Compound; System; Theory; Remark; Result
amorphous SiO2 surface at a coverage of 4.1 OH per nm²; "N atom (in C2H8NOSi; bonded to 2 C and Si) of the adsorbed product of the step O-SiH(NMe2)2* + H2O → O-SiH(NMe2)(OH)* + HNMe2 (earlier: SiH(NMe2)3 binds at O-H and loses NMe2 as HNMe2), adsorption density 0.69 nm⁻²"; HSE06 ΔSCF on r²SCAN+rVV10 geometries; "not checked against measurements; one small patch, and a learned potential made the glass; the surface is metastable, as it has a lower form; the product may have lower forms"; N 1s CLS (ref.: N bonded to 2 C and Si in SiH(NMe2)3 gas) 0.42 eV
beta-Si3N4; As_Si defect, charge -1, atom: N with 2 Si at 1.62 Å, 1.8 Å from the defect; HSE06 ΔSCF on r²SCAN geometries; such values missed their lab check; "nitrogen 1s core-electron binding energy minus its value at the same site in the defect-free lattice -3.11 eV; N 1s core-level binding energy shift relative to the average over N sites in the perfect crystal -3.41 eV"